compound; system; method; remark; anharmonic vibrational frequency in the Morse approximation [cm^-1]
α-cristobalite SiO2(101) with a single-silanol density of 4.9 nm⁻²; band of the O-H stretch of hydrogen-bonded OH bonded to Si (one mode per cell) at the reacting site after the step O-HfCl3* + H2O → O-HfCl2(OH)* + HCl (earlier: HfCl4 binds at O-H and loses Cl as HCl), 1.6 nm² surface cell; r2SCAN+rVV10; "such values missed their lab check in r2SCAN+rVV10; the product may have lower forms; rough for a hydrogen-bonded group"; 3148
β-Si3N4(0001) with NH2 and NH coverages of 6.0 and 6.0 nm⁻²; band of the antisymmetric N-H stretch of weakly hydrogen-bonded NH2 bonded to Si (2 modes per cell) at the reacting site after the step N-H* + Hf(MeCp)2Me(OMe) → N-Hf(MeCp)2(OMe)* + CH4, 1.5 nm² surface cell; r2SCAN+rVV10; "such values missed their lab check in r2SCAN+rVV10; the product may have lower forms; rough for a hydrogen-bonded group"; 3435